First-principles data

Task: estimate the transition-state theory on r2SCAN+rVV10 result for the reaction Ru(acac)3 → C15H20O6Ru* + H* (by C-H scission; Ru(acac)3 = tris(acetylacetonato)ruthenium) at a full inhibitor layer of (dimethylamino)trimethylsilane (bound by SiMe3(NMe2) → SiC5H14N* + ½ H2; 1.9 per nm²) on clean Ru(0001) surface (A = 1.57 nm², P = 10 Pa) (remark: not checked against measurements; an unconfirmed saddle; the inhibitors move aside, over an unknown barrier; with estimated vibrations).
Answer: Arrhenius activation energy for reaction from the adsorbed state (250 °C) 0.64 eV, log10(A / s⁻¹) for the reaction from the adsorbed state at 250 °C 9.0, common logarithm of the forward reaction rate coefficient (per second, from the adsorbed state) at 250 °C 2.8, log10 of the rate constant of the reverse reaction in s⁻¹ at 250 °C 4.2 and decadic logarithm of the reaction probability per incident molecule at 250 °C -9.1

Q: What does transition-state theory on r2SCAN+rVV10 give for the reaction [C3H5O]* + Hf(NMe2)4 → NMe2* + [C3H5O]Hf(NMe2)3 (Hf(NMe2)4 = tetrakis(dimethylamido)hafnium) at a full inhibitor layer of acetone (bound by acetone → C3H5O* + ½ H2; 4.7 per nm²) on clean W(110) surface (A = 1.48 nm², P = 10 Pa) (remark: not checked against measurements; with estimated vibrations)?
A: The Arrhenius activation energy for reaction from the adsorbed state (250 °C) is 1.72 eV, the log10(A / s⁻¹) for the reaction from the adsorbed state at 250 °C is 8.5, the common logarithm of the forward reaction rate coefficient (per second, from the adsorbed state) at 250 °C is -8.1, the log10 of the rate constant of the reverse reaction in s⁻¹ at 250 °C is 0.0, the Arrhenius activation energy for desorption of the gaseous product at 250 °C is 1.03 eV and the log10 of the prefactor of desorption of the gaseous product in s⁻¹ at 250 °C is 22.9.

Q: What does transition-state theory on optB88-vdW//r2SCAN+rVV10 give for the reaction Ru(tmm)(CO)3 → Ru(CO)3* + tmm* (Ru(tmm)(CO)3 = tricarbonyl(trimethylenemethane)ruthenium) at a full inhibitor layer of 1,3-diisopropylimidazol-2-ylidene (bound by IiPr → IiPr*; 1.3 per nm²) on clean Cu(111) surface (A = 1.48 nm², P = 10 Pa) (remark: not checked against measurements; from a constrained structure, not a true saddle; the top may be a constrained point on the way into the layer; with estimated vibrations)?
A: The Arrhenius activation energy for reaction from the adsorbed state (250 °C) is 1.51 eV, the common logarithm of the forward reaction rate coefficient (per second, from the adsorbed state) at 250 °C is -2.5, the log10 of the rate constant of the reverse reaction in s⁻¹ at 250 °C is 0.9 and the decadic logarithm of the reaction probability per incident molecule at 250 °C is -15.8.

Task: estimate the transition-state theory on r2SCAN+rVV10 result for the reaction Mo(cht)(CO)3 → Mo(cht)(CO)2* + CO* (and then CO leaves to the gas; Mo(cht)(CO)3 = tricarbonyl(cycloheptatriene)molybdenum) at a full inhibitor layer of ethanol (bound by EtOH → C2H5O* + ½ H2; 6.7 per nm²), less one molecule per cell, on bare TiN(100) (1.78 nm² cell, gas at 10 Pa) (remark: not checked against measurements; from a constrained structure, not a true saddle; with estimated vibrations).
Answer: Arrhenius activation energy for reaction from the adsorbed state (250 °C) 1.62 eV, log10(A / s⁻¹) for the reaction from the adsorbed state at 250 °C 10.8, common logarithm of the forward reaction rate coefficient (per second, from the adsorbed state) at 250 °C -4.7, log10 of the rate constant of the reverse reaction in s⁻¹ at 250 °C 7.7 and decadic logarithm of the reaction probability per incident molecule at 250 °C -17.4

Task: estimate the transition-state theory on optB88-vdW//r2SCAN+rVV10 result for the reaction O-H* + RuCp2 → O-Ru(C5H5)* + CpH (RuCp2 = bis(cyclopentadienyl)ruthenium) on hydroxylated monoclinic HfO2(-111), with 2.3 terminal OH and 2.3 bridging OH per nm² (1.31 nm² cell, gas at 10 Pa) (remark: r2SCAN+rVV10 missed its lab check on sticking probabilities; the reference surface relaxed to a lower form).
Answer: Arrhenius activation energy for reaction from the adsorbed state (250 °C) 1.68 eV, common logarithm of the forward reaction rate coefficient (per second, from the adsorbed state) at 250 °C -4.1, log10 of the rate constant of the reverse reaction in s⁻¹ at 250 °C 9.4 and decadic logarithm of the reaction probability per incident molecule at 250 °C -13.5

Task: estimate the transition-state theory on HSE06-D3(BJ)//r2SCAN+rVV10 result for the reaction N-H* + Si(NCO)4 → N-Si(NCO)3* + HNCO on amorphous Si3N4 with 4.3×10¹⁴ cm⁻² NH2 and 4.3×10¹⁴ cm⁻² NH (A = 1.16 nm², P = 10 Pa) (remark: r2SCAN+rVV10 missed its lab check on sticking probabilities; its edge-sharing tetrahedra may be unusually reactive; one patch of a glass that a learned potential made; the slab has a lower form).
Answer: Arrhenius activation energy for reaction from the adsorbed state (250 °C) 0.41 eV, common logarithm of the forward reaction rate coefficient (per second, from the adsorbed state) at 250 °C 7.2, log10 of the rate constant of the reverse reaction in s⁻¹ at 250 °C 2.4 and decadic logarithm of the reaction probability per incident molecule at 250 °C -2.8

Task: estimate the transition-state theory on rev-vdW-DF2//r2SCAN+rVV10 result for the reaction [C2H3O2]* + Ru(tmm)(CO)3 → [C2H3O2]Ru(tmm)(CO)2* + CO (Ru(tmm)(CO)3 = tricarbonyl(trimethylenemethane)ruthenium) at a full inhibitor layer of acetic acid (bound by AcOH → C2H3O2* + ½ H2; 7.2 per nm²) on clean Pt(111) surface (A = 1.67 nm², P = 10 Pa) (remark: not checked against measurements; an unconfirmed saddle; with estimated vibrations).
Answer: Arrhenius activation energy for reaction from the adsorbed state (250 °C) 1.97 eV, common logarithm of the forward reaction rate coefficient (per second, from the adsorbed state) at 250 °C -7.2, log10 of the rate constant of the reverse reaction in s⁻¹ at 250 °C 7.2 and decadic logarithm of the reaction probability per incident molecule at 250 °C -23.2

Q: What does transition-state theory on ωB97M-V//r2SCAN+rVV10 give for the reaction O-H* + InCp → O-In* + CpH (InCp = (cyclopentadienyl)indium) at a full inhibitor layer of aniline (bound by aniline + OH* → C6H6N* + H2O; 4.5 per nm²) on a-Al2O3 with an OH site density of 7.2 sites/nm² (A = 1.11 nm², P = 10 Pa) (remark: not checked against measurements; one patch of a glass that a learned potential made; the slab has a lower form; with estimated vibrations)?
A: The Arrhenius activation energy for reaction from the adsorbed state (250 °C) is 1.80 eV, the common logarithm of the forward reaction rate coefficient (per second, from the adsorbed state) at 250 °C is -4.9, the log10 of the rate constant of the reverse reaction in s⁻¹ at 250 °C is -1.3 and the decadic logarithm of the reaction probability per incident molecule at 250 °C is -18.2.